Calculated properties

r2SCAN run on silicon (Si) (space group Fd-3m, No. 227), interstitial Zr in the core of the full 60° dislocation, Burgers vector 1/2⟨110⟩, line along ⟨110⟩, glide plane (111), core structure: glide set, with a 5/7 ring and its core atoms paired along the line, one defect per 15.4 Å of line finished: nearest-neighbor distance of Zr in bulk, q = +1 = 2.52 angstrom, q_Löwdin(Zr), bulk, defect charge +1 = 0.15 e, local magnetic moment of Zr in the bulk host, charge state +1 (Hirshfeld partitioning) = 0.88 μ_B